Computed values

compound	symmetry	system	functional	remark	result
rock salt Zn0.67Mg0.33O with Se on 2.08% of the anion sites	-	fully relaxed, single Zn₃₂Mg₁₆O₄₇Se SQS	HSE06 on r²SCAN+rVV10 geometries	the same calculation in r2SCAN+rVV10 missed its lab check	ΔE vs. wurtzite (B4) 152.2 meV per formula unit
reaction TaI5(g) → TaI5(s)	-	-	r²SCAN+rVV10//rev-vdW-DF2	this method missed its lab check, putting depositions too far uphill	ΔE_elec of reaction -1.37 eV; ΔG_rxn (200 °C, each gas at 1 bar) -0.42 eV; ΔG_rxn (300 °C, each gas at 1 bar) -0.23 eV; ΔG_rxn (400 °C, each gas at 1 bar) -0.05 eV
surface reaction Ir(acac)2(ads) + O(ads) → Ir(CH₃C(O)CHC(CH₂)O)(acac)(ads) + OH(ads) on Ir(100)	-	acac: acetylacetonate	rev-vdW-DF2	this method missed its lab check; the barrier may be too low, as DFT didn't follow the whole path; the barrier may be far too high, as the path may not begin at the reactant's lowest pose	activation barrier from reactants adsorbed at infinite separation 1.24 eV
amorphous In-Ga oxide (In:Ga = 2:1)	-	In atom (bonded to 5 O; to 7 O without the defect; 2.70 Å from the defect) at an O vacancy (charge +2; the missing O was bonded to 1 In and 2 Ga; nearest metals Ga at 2.6 Å, In at 2.7 Å, In at 2.9 Å, Ga at 2.9 Å and Ga at 3.5 Å)	HSE06 on r²SCAN geometries	such values missed their lab check, which had only other elements; a learned potential made the glass; includes a lasting rearrangement of the glass	C_Q (e²qQ/h) of ¹¹⁵In 267 MHz
In₂O₃ in the amorphous phase	-	O atom (bonded to 3 In; 3.88 Å from the defect) at an O vacancy holding two H (charge +2; as one H on metal and a hydroxyl; the missing O was bonded to 4 In; nearest metals In at 2.0 Å, In at 2.3 Å, In at 2.4 Å, In at 2.9 Å and In at 4.0 Å)	HSE06 on r²SCAN geometries	such values missed their lab check; a learned potential made the glass	C_Q (e²qQ/h) of ¹⁷O 5.57 MHz
reaction of MoO(NH₂)₂Cl₂ with NH₃ to form MoO(NH₂)₃Cl and HCl in the gas phase	-	-	CCSD(T)//ωB97X-D3(BJ)	the same calculation in ωB97M-V missed its lab check on activation energies; a lower saddle may exist; its basis overbinds saddles with such heavy atoms, so the barrier is probably too low	H(TS) − ΣH(isolated starting reactants) at 298 K for step 1 of 2 on the singlet path 45.8 kJ mol⁻¹
amorphous InGaZnO_x (In/Ga/Zn molar ratio 3/1/1)	-	O atom (of a hydroxyl; neighbours In at 2.27 Å (which has 5 O), In at 2.28 Å (5 O), In at 2.29 Å (6 O); H at 0.967 Å; 0.97 Å from the defect) at interstitial H (charge +1; as a hydroxyl; nearest metals In at 2.5 Å, Ga at 2.6 Å, In at 2.7 Å, In at 2.7 Å and In at 2.7 Å), broadening = 1 eV, energy calibrated to expt. ZnO peak	r²SCAN with half a core hole	not checked against measurements; a learned potential made the glass	O K-edge XAS peak cross-section (1st of 3 peaks) 1.10 Mb; O K-edge XAS peak cross-section (peak 2 of 3) 0.97 Mb; absolute height of the 3rd of 3 oxygen K-edge absorption peaks 0.84 Mb
2H-WS₂:Fe (P63/mmc, [Fe] = 7.7×10²⁰ cm⁻³, 4.17% of W sites)	-	bulk layered host, neutral dopant superlattice, pristine r2SCAN+rVV10 lattice constants, dopant site symmetry -6m2, without spin-orbit coupling	LAK on r²SCAN+rVV10 geometries	not checked against measurements; another form is close in energy, and other methods may prefer it; one dopant per cell can't show mixed charge states	number of free charge carriers in the host bands per impurity atom 0.00
hydroxyl-terminated α-Al₂O₃(0001) (15.3 μ-OH/nm²)	-	gain peak (mostly the umbrella of CH3 bonded to Si) in the infrared difference spectrum (after less before, reacting groups only, field normal to the surface, 20 cm-1 line width) of the step O-H* + O-SiMe2(NMe2)* → (O)2SiMe2* + HNMe2 (earlier: SiMe2(NMe2)2 binds at O-H and loses NMe2 as HNMe2), in-plane cell area of 1.4 nm²	r²SCAN+rVV10	such values missed their lab check in r2SCAN+rVV10; the product may have lower forms	harmonic normal-mode frequency 1267 cm-1
Co-for-Si substitution at the (131) twin boundary of C54-TiSi₂	-	1.37 solutes/nm², a < b < c setting	RPBE	not checked against measurements	minimum E_seg with respect to an equivalent bulk TiSi₂ site (negative if bound) -1.29 eV
Si(100)-(2×1) with Br-saturated dimers (1 Br on each dimer Si)	-	one impact of a neutral 75 eV Ar atom, normal incidence, aimed 0.1 Å from the highest atom (Br), path passing 0.10 Å from Br 2.1 Å above the top and 0.70 Å from Si at the top, slab at 0 K, depth below the host's highest atom (negative above)	r²SCAN molecular dynamics	one trajectory, not a mean	change in potential energy ΔU at t = 0.7 fs -0.01 eV; change in potential energy ΔU at t = 4.1 fs 0.03 eV; change in potential energy ΔU at t = 7.5 fs 0.70 eV; change in potential energy ΔU at t = 11 fs 5.70 eV; change in potential energy ΔU at t = 14.8 fs 35.18 eV; change in potential energy ΔU at t = 16.6 fs 52.18 eV
crystalline BP (F-43m) containing 6.25 Si_B impurities per hundred B sites (2.7×10²¹ cm⁻³)	-	non-SOC calculation, ordered array of neutral impurities, host at its undoped r2SCAN lattice constants	TASK on r²SCAN geometries	the same calculation in HSE06 missed its lab check	calculated ΔEg (undoped host, same electron density, jellium background) -0.038 eV; optical effective mass of the undoped host with the same number of electrons added in a jellium background 0.416 m₀; unscreened ωp of the jellium-compensated pristine host at equal electron concentration 2.98 eV
Mo (molybdenum)	Im-3m	cleavage fracture on a (100) plane decorated with Au_Mo substitutional defects, Γ_Au = 2.52 nm⁻² (1 per 4 primitive 2D cells), cell charge q = 0, cleaved between atomic planes spaced by 1.58 Å	r2SCAN	r2SCAN probably overstates the clean faces' magnetism	largest local moment μ_max for a cleavage gap opened by 2.2 Å without relaxation 0.90 μ_B; maximum local magnetic moment at large rigid separation 1.05 μ_B
initially bare GaAs(110), after adsorbing 17.7 Cl per nm²	-	1.35 nm² cell	r²SCAN+rVV10	a rebuilt layer, which a real surface needn't reach	back bonds broken per computational cell 21
monoclinic HfO₂(-111) hydroxylated to 2.3 bridged and 2.3 terminal OH groups/nm²	-	C atom (in C4H10Ga; bonded to 3 H and C; 2.0 Å above the adsorbate-free surface's top heavy atom) of the adsorbed product of the step O-H* + GaEt3 → O-GaEt2* + C2H6, adsorbate coverage of 0.76 per nm²	HSE06 ΔSCF on r²SCAN+rVV10 geometries	its lab check passed, but had no case like this; the product may have lower forms	C 1s core-level binding energy (CLBE, from the surface's pre-adsorption vacuum level, aligned to one measured peak) 289.56 eV
a-HfO₂/a-InGaZnO₄ stack	-	O atom (bonded to 1 Ga at 1.85 Å, 1 Zn at 1.96 Å and 1 In at 2.15 Å; 2.6 Å from the defect's centre; 5.2 Å into the amorphous InGaZnO4 from the interface) at an O vacancy (charge 0; 6.3 Å into the amorphous InGaZnO4 from the interface) in a stack	PBEsol ΔSCF on HSE06 geometries	atoms' shifts narrowly missed their lab check; one small model of the interface; includes a wider rearrangement of the stack	ΔEB(O 1s) relative to the same atom in the defect-free system -0.16 eV; O 1s chemical shift due to initial-state effects, relative to the same atom in the defect-free system -0.01 eV; final-state (screening) contribution to the O 1s binding energy shift relative to the same atom in the defect-free structure -0.15 eV
reaction Co(Me-amd)2* → Co(Me-amd)* + Me-amd* on Co/Si-terminated CoSi(100) precovered with 14.1 Si per nm²	-	1.56 nm² cell, Me-amd: N,N'-dimethylacetamidinate	harmonic transition-state theory on RPBE//rev-vdW-DF2	the surface itself rearranges; the barrier may be far too high, as the path may not begin at the reactant's lowest pose; the saddle is mainly another motion than the bond's breaking; may be too fast, as any rise to the separated fragments isn't counted; DFT didn't follow the whole path	log10 of the rate constant of the forward reaction in s⁻¹ at 200 °C -9.7; log10 of the rate constant of the forward reaction in s⁻¹ at 300 °C -6.0; log10 of the rate constant of the forward reaction in s⁻¹ at 400 °C -3.5
wurtzite GaN	P63mc	Mn on Ga's site next to interstitial Li, charge +1, spin 2, about C1 symmetry, nucleus: Ga with 4 N at 1.93 to 1.96 Å, 3.01 Å from the atom with the most spin	HSE06	the isotropic part lacks core polarization	⁶⁹Ga isotropic hyperfine coupling 14.2 MHz; anisotropic part (A∥ − a_iso)/2 of the ⁶⁹Ga hyperfine interaction 1.07 MHz
a shorted capacitor of wurtzite AlN (0001) between Ru(0001) electrodes	-	8 cation planes thick, hcp Ru strained to fit the film, abrupt single-domain model, with 1/3 H added for each outermost cation at its top interface, polarized toward the top interface	RPBE on r²SCAN+rVV10 geometries	not checked against measurements; includes any change in the interface's reconstruction	change in total energy upon H addition to the stoichiometric interface, vs. H₂ at 0 K, uncorrected -0.01 eV per H added
one F atom replacing one O atom in a-InGaZnO₄ at a reduced density of 5.24 g/cm³	-	O site, originally CN = 4 with r(O–Zn) = 1.99, 2.00 Å and r(O–In) = 2.05, 2.16 Å, EC − EF = 0, w.r.t. ½F₂ and ½O₂	HSE06	a learned potential made the glass; not checked against measurements; one site in one model; includes a lasting rearrangement of the glass	E_f (q = +1) -1.14 eV
gaseous Pt(CO)2(SMe2)	-	name: dicarbonyl(dimethyl sulfide)platinum	G0W0@ωB97X-D3(BJ)//ωB97X-D3(BJ)	not checked against measurements	binding energy of occupied level 1, counted from the highest, with levels of like energy grouped 8.1 eV; binding energy of occupied level 2, counted from the highest, with levels of like energy grouped 8.4 eV; binding energy of occupied level 3, counted from the highest, with levels of like energy grouped 8.8 eV; binding energy of occupied level 4, counted from the highest, with levels of like energy grouped 9.0 eV; binding energy of occupied level 5, counted from the highest, with levels of like energy grouped 9.7 eV; binding energy of occupied level 6, counted from the highest, with levels of like energy grouped 10.9 eV
Nb,N-codoped polar orthorhombic ZrO₂ (Pca2₁) with Nb on 6.25% of cation sites and N on 3.12% of anion sites	-	0 GPa, one Zr₃₀Nb₂O₆₂N₂ quasirandom supercell, spatially uniform +P to −P switching, cross-plane oxygen motion through Pbcm	r²SCAN+rVV10	this method missed its lab check; real films switch at far lower fields	Ec,int from the path's maximum slope, forward direction 13.5 MV/cm; theoretical intrinsic coercivity from the steepest slope of the polarization-reversal path, backward 13.0 MV/cm
shorted thin-film capacitor of wurtzite-structured Al₀.₈₆Sc₀.₁₄N(0001) with V-terminated VN(111) as top and bottom electrodes	-	single-domain film of 8 cation layers, zigzag-chain ordering of the minority cation, abrupt interfaces, rocksalt VN coherently strained to the film	LDA on r²SCAN+rVV10 geometries	the same calculation in HSE06 missed its lab check	electron Schottky barrier height with polarization pointing away from the interface 0.90 eV; electron Schottky barrier height with polarization pointing toward the interface 1.72 eV; φBp at the interface where P points from the electrode into the film 2.47 eV; hole Schottky barrier height with polarization pointing toward the interface 1.65 eV
HfZrO4	Pc	C on O's site next to Ti on Hf's site, polar orthorhombic phase, Hf and Zr in alternate (001) planes, charge -2, on the O site with 2 Hf at 2.12 to 2.24 Å and 2 Zr at 2.15 to 2.26 Å	r2SCAN	such values missed their lab check	initial-state O 1s core-level binding energy shift relative to the pristine crystal for an atom 3.3 Å from the defect center (higher value of 2 inequivalent site types at that distance) -0.35 eV; O 1s binding energy shift from the defect-free crystal in the initial-state approximation, for one atom 3.4 Å from the defect centre (lower value of 2 site types at this distance) -0.35 eV; initial-state O 1s core-level binding energy shift relative to the pristine crystal for an atom 3.4 Å from the defect center (higher value of 2 inequivalent site types at that distance) -0.28 eV; O 1s XPS binding energy shift from the pristine host (initial-state approximation, one atom 3.6 Å away from the defect center) -0.33 eV; O 1s XPS binding energy shift from the pristine host (initial-state approximation, one atom 4.9 Å away from the defect center) -0.38 eV
a-HfO₂/a-InGaZn₄O₇ stack	-	Hf atom (bonded to 7 O at 1.96 to 2.43 Å; 1.9 Å from the defect's centre; 4.8 Å into the amorphous HfO2 from the interface) at an O vacancy (charge +2; 3.7 Å into the amorphous HfO2 from the interface) in a stack	HSE06	one small model of the interface; includes a wider rearrangement of the stack; atoms move off their sites; the defect has rebonded away from its first site	IAO partial charge on Hf in the ground state 1.56 e
gaseous ZnMe(NiPr2)	-	name: (diisopropylamido)(methyl)zinc	G0W0@ωB97X-D3(BJ)//ωB97X-D3(BJ)	not checked against measurements	binding energy of occupied level 14, counted from the highest, with levels of like energy grouped 15.5 eV; binding energy of occupied level 15, counted from the highest, with levels of like energy grouped 15.9 eV; binding energy of occupied level 16, counted from the highest, with levels of like energy grouped 16.4 eV; binding energy of occupied level 17, counted from the highest, with levels of like energy grouped 16.4 eV; binding energy of occupied level 18, counted from the highest, with levels of like energy grouped 16.7 eV; binding energy of occupied level 19, counted from the highest, with levels of like energy grouped 18.3 eV
InP (indium phosphide)	F-43m	Li in an interstitial site at the intrinsic (111) stacking fault, charge state +1, relative to its most stable bulk site on the lower-energy side of the polar fault	r²SCAN (VASP)	not checked against measurements; uncertain by about 0.005 eV from the potential step across the fault	site energy at 11.6 Å from the fault center toward the cation face, next to 4 In and 6 P 0.518 eV; site energy at 12.5 Å from the fault center toward the anion face, next to 4 In and 6 P 0.550 eV
GeTe	R3m	polar rhombohedral structure, in biaxial tension in (0001), equal strains in the plane, free along its normal	r2SCAN	past the first instability in r2SCAN	in-plane normal stress in the [2-1-10] direction at the highest stress (tensile positive, compressive negative) 8.21 GPa; in-plane normal stress σ ⊥ [2-1-10] at σ_max (+ for tension) 8.21 GPa; shortest Ge–Te bond length at peak stress among bonds present in the unstrained crystal 3.04 Å; d_max(Ge–Te) at peak stress over pairs that are neighbors at zero strain 3.37 Å
amorphous Ga-Zn-O with Ga:Zn = 1:1	-	O atom (bonded to 2 Ga and 1 Zn; 2.98 Å from the defect) at an O vacancy (charge 0; the missing O was bonded to 1 Ga and 2 Zn; nearest metals Ga at 1.5 Å, Zn at 1.6 Å, Zn at 1.8 Å, Zn at 2.9 Å and Zn at 3.8 Å)	r2SCAN	not checked against measurements; a learned potential made the glass; with the core hole its sign may differ	O 1s XPS binding energy shift (initial-state approximation) referenced to the mean of all O sites in the defect-free film -0.25 eV; O 1s binding energy shift in the initial-state approximation, relative to the same atom without the defect -0.12 eV
1 Ga_Mg + 1 Li_Mg in 16-formula-unit rock-salt MgO	-	minimum-energy configuration among those sampled, fully optimized, I4/mmm symmetry, a ≤ b ≤ c in pseudocubic notation	PBEsol	the same calculation in PBEsol on the r2SCAN+rVV10 structure missed its lab check	clamped-ion permittivity ε∞,a 3.26; clamped-ion permittivity along the b axis 3.26; ε∞ (E ∥ c) 3.26
clean Ru(0001)	-	band of the skeletal bend at N bonded to two C and two Ru (mixed with the antisymmetric Ru-N stretch of N bonded to two C and two Ru; the 2nd highest in wavenumber of 3 such; one mode per cell) at the reacting site before the step NMe2* → NMe* + CH3* (earlier: NMe2 is adsorbed alone), in-plane cell area of 1.0 nm²	r²SCAN+rVV10	-	relative contribution of the named vibration to the band 37 %
otherwise H-capped (11-20) surface of the 4H polytype of SiC	-	reaction SiCl3CH3(g) → SiCl2CH3* + Cl* (dissociative adsorption; SiCl2CH3 goes to the C atom and Cl to the Si atom) at two bonded surface atoms (bare Si and bare C), in-plane supercell area of 1.07 nm²	transition-state theory on r²SCAN+rVV10	this method missed its lab check on barriers	log_10 r for barrier crossing from the gas phase (r in s⁻¹ per unoccupied site, p = 1 Torr, T = 1100 °C) 0.6; log_10 r for barrier crossing from the gas phase (r in s⁻¹ per unoccupied site, p = 1 Torr, T = 1350 °C) 0.7; log_10 r for barrier crossing from the gas phase (r in s⁻¹ per unoccupied site, p = 1 Torr, T = 1600 °C) 0.8; log10 surface reaction rate constant (s⁻¹, from the adsorbed state, 1100 °C) 9.5; log10 surface reaction rate constant (s⁻¹, from the adsorbed state, 1350 °C) 9.8; log10 surface reaction rate constant (s⁻¹, from the adsorbed state, 1600 °C) 10.1